TiTaCr<sub>4</sub> (F-43m) | DFT (r2SCAN) | near-Fermi-level density of states (DOS, window half-width ≈ 0.4 eV) 0.662 states/eV per atom
ordered Sn<sub>0.5</sub>Ge<sub>0.5</sub>Se<sub>0.125</sub>S<sub>0.125</sub>Te<sub>0.75</sub> (Cm) | rev-vdW-DF2 | volume 29 Å³/atom